Computed values

Q: What does r2SCAN give for monoclinic Sr2AlGe (space group P21/m, #11)?
A: The atomic volume is 30.9 A^3/atom.

Q: What does r2SCAN give for monoclinic RhGeSb (space group P21/c, #14)?
A: The atomic volume is 19.9 A^3/atom.

Q: What does r2SCAN give for tetragonal SrAu2S4 (space group I41/a, #88)?
A: The distance between the nearest gold and sulfur atoms is 2.36 Å and the distance between the nearest strontium and sulfur atoms is 3.08 Å.

Task: estimate the r2SCAN result for monoclinic RuOF2 (space group P21/c, #14).
Answer: mean Bader effective charge QB of Ru 1.98 e, mean Bader effective charge QB of O -0.75 e and mean Bader effective charge QB of F -0.62 e

Q: What does r2SCAN give for CrCo5As (space group P4/mmm)?
A: The computed electronic band gap is 0.00 eV.

Q: What does r2SCAN+rVV10 shifted to the HSE06 gap give for rhombohedral K2LiSbBr6 (space group R-3, #148)?
A: The ordinary index no at 589 nm (E ⊥ c) is 2.16 and the index of refraction for c-polarized light (589 nm) is 2.14.

Task: estimate the r2SCAN+rVV10 result for triclinic Pd(AsF6)2 (space group P-1, #2).
Answer: dE_g/dP 17.0 meV/GPa, computed band gap volume deformation potential -0.47 eV, computed volume deformation potential of the minimum direct band gap -0.52 eV, logarithmic derivative of the magnetic moment with respect to volume -0.03 and bulk modulus (K) 27.4 GPa

Task: estimate the r2SCAN+rVV10 result for monoclinic CaSb2F12 (space group C2, #5).
Answer: distance between the nearest antimony and fluorine atoms 1.85 Å and distance between the nearest calcium and fluorine atoms 2.26 Å